DFT results

HSE06 run on diamond (C), (Sn_{C} + Be_{C}) complex, -1 charge state, S = 1/2, near-C3v symmetry finished: N↑ − N↓ summed over all Be atoms = 0.22 electrons, N↑ − N↓ summed over all C atoms = 0.57 electrons, N↑ − N↓ summed over all Sn atoms = 0.21 electrons
r2SCAN on HSE06 geometries run on β-Ga2O3 (C2/m), Be on Ga's site next to a vacancy of O, charge 0, spin 1/2, on the Ga site with 4 O at a mean 1.84 Å and the O site with 3 Ga at a mean 1.91 Å, about Cs symmetry (remark: this charge is never the stable one) finished: N↑ − N↓ summed over all Be atoms = 0.03 electrons, N↑ − N↓ summed over all Ga atoms = 0.55 electrons, N↑ − N↓ summed over all O atoms = 0.42 electrons